DFT results

Calculations on NbNiO6V [C2/m, No. 12] with r²SCAN yield a net magnetic moment μ of 0.0 Bohr magnetons per atom.
With r²SCAN, we obtain for Zr3Pd3Sb4 [I-43d] a bulk modulus B0 of 123 GPa.
With r2SCAN+U, we obtain for CuO3V [R3c, No. 161] a net magnetic moment μ of 0.0 Bohr magnetons per atom.
With r2SCANh, we obtain for LiMg2InSb4 [Pc] a net magnetic moment μ of 0.0 Bohr magnetons per atom.
Calculations on Dy2Fe2Te [P6_3/mmc, No. 194] with r²SCAN yield a ρ of 8.49 g/cm^3, an energy relative to competing phases of 102 meV per atom and a DOS at EF of 0.45 per eV per atom.
Calculations on AlAs4GaHgSi [P-42_1m, No. 113] with r2SCAN+rVV10 yield a shear modulus G of 41 GPa and an E-modulus of 104 GPa.
With HSE06, we obtain for tetragonal ClOY [P4/nmm, No. 129] (temperature: 300) a lattice thermal conductivity (LTC) along the highest-LTC direction, HSE06-BTE, 300 K of 5.51 W m⁻¹ K⁻¹, an average isotopically pure lattice thermal conductivity at 300 K (BTE, HSE06) of 4.11 W m⁻¹ K⁻¹, a 4-phonon scattering normalised by total scattering for heat-transporting modes at 300 K (phonon Boltzmann equation, HSE06 hybrid DFT) of 13.5 %, a phonon MFP at 50% of cumulative κL at 300 K from the HSE06 Boltzmann transport equation of 4.0 nm, a lattice thermal conductivity κa at 300 K (Boltzmann transport, HSE06 hybrid functional) of 5.51 W m⁻¹ K⁻¹ and a κph,b (300 K, HSE06 BTE) of 5.51 W m⁻¹ K⁻¹.
Calculations on InTl2 [P2_1/m, No. 11] with optB86b-vdW yield a ρ of 10.06 g/cm^3, an energy relative to competing phases of 5 meV per atom and a DOS at EF of 0.44 per eV per atom.
Calculations on the (211) AlOs2Ti surface [Fm-3m, No. 225] with GGA-PBEsol yield a WF of 4.5 eV.
Calculations on Li2Sn(OH)6·2H2O [P21/c] with the Bethe-Salpeter equation (on r2SCAN's bands) yield an Eb^BSE (lowest singlet exciton) of 1.249 eV, an energy of the lowest singlet exciton relative to the lowest triplet of 273.3 meV, an oscillator strength f of the lowest-energy bright exciton, maximized over light polarization of 2.9 per nm³, a total oscillator strength per unit volume of the lowest-energy bright exciton of 0.98 per nm³, an energy of the first non-dark singlet exciton relative to the lowest singlet of 254 meV and an energy separation from S1 to the first bright excitonic state of 254 meV.
With HSE06, we obtain for SbAs9Cl26 [P1] a calculated energy gap of 2.2 eV.
With HSE06, we obtain for RbRhTe2 [R-3m, No. 166] a calculated energy gap of 1.1 eV.
With Boltzmann equation in PET-MAD, on a structure that the potential relaxed and DFT didn't, we obtain for NaGaO2 [R-3m] (temperature: 300) a wave-like tunneling fraction of κL at 300 K from the Boltzmann transport equation with a machine learning potential of 2.02 %, a fractional four-phonon scattering rate Γ4/Γ_tot of heat-carrying phonons at 300 K from the Boltzmann transport equation (BTE) using an ML interatomic potential of 5.5 %, a κ-weighted median phonon MFP (MLIP, BTE, 300 K) of 21.4 nm, an aa component of the lattice thermal conductivity tensor at 300 K (phonon Boltzmann equation, ML interatomic potential) of 14.79 W m⁻¹ K⁻¹, a MLIP-BTE κl ∥ b at 300 K of 14.79 W m⁻¹ K⁻¹ and a c-axis lattice thermal conductivity at 300 K from the Boltzmann transport equation with a machine-learned potential of 7.97 W m⁻¹ K⁻¹.
With r²SCAN, we obtain for CuLuTe2 [R3m, No. 160] a net magnetic moment μ of 0.0 Bohr magnetons per atom.
With AMSET without the carriers' screening of phonons (r2SCAN's bands fitted to HSE06's, with spin-orbit coupling), we obtain for sulvanite-type Cu3TaTe4 (temperature: 300, bands: hse06, carriers: electrons, doping: 19) a polar optical phonon (POP) fraction of intrinsic electron scattering at 300 K of 73 %, a polar optical phonon scattering rate of electrons in the pure crystal at 300 K of 11.3 per ps and a S (AMSET, ne = 10¹⁹ cm⁻³, T = 300 K) of -465 uV/K.
With r²SCAN, we obtain for the (01-12) MoRu3Y2 surface [R-3m, No. 166] a γ_surf of 2.0 J m-2.
Calculations on As3Te2 [R-3m, No. 166] with optB86b-vdW yield a ρ of 6.52 g/cm^3, an energy relative to competing phases of 94 meV per atom and a DOS at EF of 0.60 per eV per atom.
With r2SCAN+U, we obtain for NaO2V [R-3m, No. 166] a formation energy of -2.3 eV/atom.
With Boltzmann equation in PET-OMat, on a structure that the potential relaxed and DFT didn't, we obtain for Cu5O9Pt4 [I-42m, No. 121] (temperature: 300, grain: 50) a fractional four-phonon scattering rate Γ4/Γ_tot of heat-carrying phonons at 300 K from the Boltzmann transport equation (BTE) using an ML interatomic potential of 8.0 %, a κ-weighted median phonon MFP (MLIP, BTE, 300 K) of 172.1 nm, an aa component of the lattice thermal conductivity tensor at 300 K (phonon Boltzmann equation, ML interatomic potential) of 9.73 W m⁻¹ K⁻¹, a MLIP-BTE κl ∥ b at 300 K of 9.73 W m⁻¹ K⁻¹, a c-axis lattice thermal conductivity at 300 K from the Boltzmann transport equation with a machine-learned potential of 16.05 W m⁻¹ K⁻¹ and a mean phonon thermal conductivity κph at 300 K and 50 nm grain size from the Boltzmann transport equation with a machine-learned interatomic potential of 3.65 W m⁻¹ K⁻¹.
With r²SCAN, we obtain for ScHfInN [P-6m2] a ρ(300 K) for 8 nm × 8 nm wire from r2SCAN of 17.3 μΩ-cm.
Calculations on Nd2CoGe2 [C2/m] with r2SCAN, Reuss's bound at 300 K yield a bulk modulus in the Reuss approximation at T = 300 K from the r2SCAN meta-GGA of 66.1 GPa.
With GGA-PBEsol, we obtain for Ti3Cr2Ge3 [P63/mcm] a ρ of 6.85 g/cm^3, an energy relative to competing phases of 34 meV per atom and a DOS at EF of 0.61 per eV per atom.
Calculations on AlGa3Sb4 [I-42m, No. 121] with r2SCAN+rVV10 with independent particles and G0W0's gap, at long wavelengths yield a Δn(ω→0) in the IPA of 0.001 and an independent-particle refractive index in the long-wavelength limit of 3.52.
With r2SCAN+U, we obtain for BiFeO3 [Cm] a ρ of 7.64 g/cm^3 and an energy relative to competing phases of 6 meV per atom. Experiment gives BiFeO3 (R3c) a density of 8.37 g/cm³.
With the Wannier-Mott model (on r2SCAN's masses and permittivity), we obtain for BaO6TiW [Pmc2_1, No. 26] an exciton binding energy Eb (Wannier–Mott model) of 0.305 eV and a Wannier-Mott exciton radius of 4.5 Å.
Calculations on Co4GeMn4Si3 [Pm, No. 6] with r²SCAN yield a ρ of 6.92 g/cm^3, an energy relative to competing phases of 19 meV per atom, a cohesive energy per atom of 4.54 eV/atom and a DOS at EF of 0.17 per eV per atom.
Calculations on Hf3La2O12Y2 [P-1, No. 2] with HSE06 yield a net magnetic moment μ of 0.0 Bohr magnetons per atom.
With Boltzmann equation in PET-MAD, on a structure that the potential relaxed and DFT didn't, with Zr's mass set to 27, we obtain for O6Sn2Zr [P4_2/mnm, No. 136] (temperature: 300, mass of: Zr, mass: 27.0) a direction-averaged lattice thermal conductivity κ_lat at 300 K from the phonon BTE with a machine learning potential and one element's atomic mass altered of 23.75 W m⁻¹ K⁻¹, a κL along the highest-κL direction with one element's mass modified (BTE, MLIP, 300 K) of 24.24 W m⁻¹ K⁻¹, a lattice thermal conductivity along the least conductive direction at 300 K (BTE, machine-learned potential, atomic mass of one element changed) of 23.50 W m⁻¹ K⁻¹, a κL,max/κL,min at 300 K with the mass of one element altered (MLIP, BTE) of 1.03, an average κL at 300 K without isotope scattering (MLIP, BTE, one element's mass altered) of 24.79 W m⁻¹ K⁻¹ and a MLIP-BTE average phonon linewidth normalized by frequency at 300 K with mass substitution on one element of 1.00 %.
Calculations on Au2CuTaTe4 [P4_2/n, No. 86] with r²SCAN yield a volume per atom of 30 Å³/atom.
With harmonic phonons in HSE06 (as a correction to r2SCAN's), we obtain for SrAgTeF [P4/nmm] a HSE06 rms displacement of Te along one axis at 298 K of 0.108 Å and a tellurium phonon band centre (HSE06 hybrid functional) of 98 cm^-1.
Calculations on Mg3NiO4 [Pm-3m, No. 221] (temperature: 300) with r2SCAN+U yield a r2SCAN+U BTE 4ph share of heat-carrying phonon scattering at T = 300 K of 6.0 %, a r2SCAN+U BTE phonon MFP at 50% thermal conductivity accumulation at 300 K of 204.6 nm and an enhancement of lattice thermal conductivity by isotopic purification at 300 K (r2SCAN+U) of 5.7 %.
Calculations on O12Sr4Ta3Ti [P4/mmm, No. 123] with r²SCAN yield a bulk modulus B0 of 193 GPa.